compound  space group  case  functional  remark  result
(010) Ir1 Ti5 surface  Cmmm  -  DFT (r2SCAN)  on (010), next to Ti  kinetic barrier to dissociation of surface-bound CH₄ with the r2SCAN meta-GGA 0.33 eV; ΔE‡_diss from CH₄(g) (r²SCAN) 0.198 eV; r2SCAN dissociative adsorption energy of CH₄ (adjacent fragments) -1.77 eV; energy of the CH₄ dissociation transition state with the r2SCAN functional 0.20 eV
(111) Pt1 Sr2 Zn3 surface  Fmmm  -  DFT (r2SCAN)  on (111), C next to Sr, H to Pt and Sr  kinetic barrier to dissociation of surface-bound CH₄ with the r2SCAN meta-GGA 1.37 eV; ΔE‡_diss from CH₄(g) (r²SCAN) 1.233 eV; energy of the CH₄ dissociation transition state with the r2SCAN functional 1.23 eV
(110) chalcopyrite BeSnAs₂ surface  I4̄2d  -  DFT (r2SCAN)  on (110), C next to Sn, H to As  kinetic barrier to dissociation of surface-bound CH₄ with the r2SCAN meta-GGA 1.40 eV; ΔE‡_diss from CH₄(g) (r²SCAN) 1.32 eV; r2SCAN dissociative adsorption energy of CH₄ (adjacent fragments) -0.41 eV; energy of the CH₄ dissociation transition state with the r2SCAN functional 1.32 eV
Mg2PN3  Cmc21  (100) surface  DFT (r2SCAN)  on (100), C next to Mg, H to Mg and N  kinetic barrier to dissociation of surface-bound CH₄ with the r2SCAN meta-GGA 0.71 eV; ΔE‡_diss from CH₄(g) (r²SCAN) 0.553 eV; energy of the CH₄ dissociation transition state with the r2SCAN functional 0.55 eV